When VW3CN3 (space group No. 25) is calculated with GGA-PBEsol, the bulk elastic modulus is 391 GPa.
We ran GGA-PBEsol on InGaBi2 (space group No. 156) and found that its bulk elastic modulus is 38 GPa.
We ran GGA-PBEsol on Ba2AlAu (space group No. 156) and found that its bulk elastic modulus is 16 GPa.
When BaMg2Bi2O8 (space group R-3) is calculated with GGA-PBEsol, the bulk elastic modulus is 52 GPa.
When Hf2AlSi2 (space group No. 71) is calculated with SG4, the bulk elastic modulus is 150 GPa.
We ran PET-MAD-S 1.6 (machine-learned potential) on HfTi2Te3H6 (space group Cm) and found that its bulk elastic modulus is 70 GPa.
When InAlSe2 (space group No. 140) is calculated with HSE, the bulk elastic modulus is 31 GPa.
When Pt5S3Se5Te2 (space group No. 156) is calculated with rVV10, the bulk elastic modulus is 49 GPa.
We ran GGA-PBEsol on Cs2SrMnBr6 (space group No. 164) and found that its bulk elastic modulus is 10 GPa.
We ran MACE-MPA-0 (machine-learned potential) on Rb2NaAuO (space group No. 123) and found that its bulk elastic modulus is 19 GPa.
We ran SevenNet-l3i5 (machine-learned potential) on TaZnAl2 (space group I4/mmm) and found that its bulk elastic modulus is 133 GPa.
We ran MACE-MPA-0 (machine-learned potential) on RbKLiBi (space group P21/m) and found that its bulk elastic modulus is 13 GPa.
When Ba2STe (space group R-3m) is calculated with r²SCAN, the bulk elastic modulus is 37 GPa.
When LaInSeS (space group No. 6) is calculated with MACE-MPA-0 (machine-learned potential), the bulk elastic modulus is 43 GPa.
When MnPt2 (space group No. 71) is calculated with GGA-PBEsol (remark: not the ground state), the bulk elastic modulus is 211 GPa.
We ran GGA-PBEsol on TiVZn4 (space group P4/mmm) and found that its bulk elastic modulus is 127 GPa.